DFT results

With r²SCAN ΔSCF on r²SCAN+rVV10 geometries, we obtain for a C atom (bonded to H and 2 N) of intact adsorbed imidazole on dehydrated a-SiO2 (strained, exposed Si sites, 1.4 free OH nm⁻²) (θ = 0.69 nm⁻²) (remark: its lab check passed, but had no case like this; one small patch, and a learned potential made the glass; the surface is metastable, as it has a lower form) a core-level C 1s binding energy (from the vacuum level of the adsorbate-free surface, calibrated to one measured line) of 293.76 eV.